{"formula": "Sn3Ti5", "sg": "P63/mcm", "case": "point defect La_{Ti} (15-fold site), 1 out of 20", "xc": "HSE06", "mean density of states in a window of roughly ±0.4 eV centred on EF [states/eV per atom]": 0.540}
{"formula": "CsZnAs", "sg": "P-6m2", "case": "(11-20) surface, 6.3 Å film", "xc": "HISS+SOC", "theoretical lowest direct bandgap [eV]": 1.889}
{"formula": "B2TiW", "sg": "Amm2", "xc": "PBEsol", "formation energy from the elements [eV/atom]": -0.85}
{"formula": "MgTe", "sg": "R-3m", "case": "neutral He interstitial, 28-atom cell, Mg-rich", "xc": "rVV10", "ΔEf [eV]": 0.31}
{"formula": "As4GaIn3", "sg": "P-4m2", "case": "point defect Ge_{In} (site 3 of 3), 1 out of 12", "xc": "HSE06", "theoretical occupied-unoccupied gap [eV]": 0.000}
{"formula": "Cd5S3Se2", "sg": "C2", "case": "In substituting for Cd (site 1 of 3), 1 in 15", "xc": "r2SCAN", "theoretical largest spacing between adjacent energy levels near the Fermi level [eV]": 1.191, "theoretical occupied-unoccupied gap [eV]": 0.000}
{"formula": "Pd3S8V2", "case": "point defect P_{S} (3-fold site) in a sheet, 3.12% P-doped", "xc": "HISS", "remark": "doubtful", "ionization potential (IP) [eV]": 7.45}
{"formula": "MgYAgAu", "sg": "I4/mmm", "xc": "HSE06", "bulk elastic modulus [GPa]": 72}
{"formula": "ScZn2", "sg": "P6/mmm", "case": "(11-20)-oriented surface, 8.6 Å thick layer", "xc": "PBEsol", "mean density of states in a window of roughly ±0.2 eV centred on EF [states/eV per atom]": 1.111}
{"formula": "Cd3HgSeTe3", "sg": "Cm", "xc": "r2SCAN+rVV10", "electron effective mass [m₀]": 0.05}
{"formula": "Zr5CN4", "sg": "Immm", "case": "(010) surface, 6.9 Å film", "xc": "AM05", "theoretical band gap [eV]": 0.00}
{"formula": "RhCu5", "sg": "C2/m", "case": "(010) surface, 3.6 Å film", "xc": "r2SCAN+SOC", "remark": "doubtful: it includes the strain energy of another functional's geometry", "E_surf [J/m2]": 1.88}